Simulation summary

- Fe4PbSi3 [R3]: revTPSS density of states within about 0.2 eV of the Fermi level 0.740 states/eV per atom, spin polarisation near the Fermi level -76.16 %, largest spin moment on one atom 1.514 μB
- Heusler LiAg2Sn [Fm-3m]: GGA-PBEsol density of states within about 0.2 eV of the Fermi level 0.231 states/eV per atom, mean Fermi velocity 11.96 10⁵ m/s, shear modulus (Hill average) 21.00 GPa, Young's modulus (Hill average) 57.59 GPa, elastic constant C11 81.95 GPa, elastic constant C12 70.99 GPa